formula & symmetry & theory & remark & mixing enthalpy with respect to P6222 SiO2 and P6222 GeO2 [meV/atom] \\
\hline
Si2GeO6 & C222 & DFT-r2SCAN & doubtful: it includes the strain energy of another functional's geometry & 4.257 \\